crystal, space group, method, width of the hyperbolic frequency range [eV], average interband ε₂ between 800 and 2500 nm
tetragonal Li₄NiCuGa₂, P4̄m2, r²SCAN, 0.00, 24
tetragonal CaZr₄Rh₅, P4/mmm, r²SCAN, 0.00, 34